a free-standing (011) film of 8 cation layers cut from polar orthorhombic (Pca21) Hf0.5Zr0.5O2, polar axis c, Hf and Zr in alternate planes, at -1.5% biaxial strain, bare
functional: HSE06 on r2SCAN+rVV10 geometries
remark: not checked against measurements; it may have no barrier to the lower form; only metastable
vacuum level at the polarization's positive face minus that at its negative face: -2.18 eV